[hybrid DFT (HSE06)] m-zirconia, technetium on the zirconium site, charge +2, spin 1/2, about C1 symmetry, nucleus: Zr with 7 O at 2.04 to 2.27 Å, 3.44 Å from the atom with the most spin (remark: hardly checked against measurements for such a metal; the isotropic part lacks core polarization): anisotropic component (A∥ − A_iso)/2 of the ⁹¹Zr hyperfine tensor = -1.84 MHz
[r2SCAN on HSE06 geometries] HZO (Pc, no. 7), cobalt on the hafnium site, polar orthorhombic phase, Hf and Zr in alternate (001) planes, charge -3, spin 1, about C1 symmetry, nucleus: Zr with 7 O at 1.97 to 2.29 Å, 3.15 Å from the atom with the most spin (remark: hardly checked against measurements for such a metal; the isotropic part lacks core polarization; in a test radical the isotropic part was over 25% off the all-electron value): anisotropic component (A∥ − A_iso)/2 of the ⁹¹Zr hyperfine tensor = 0.73 MHz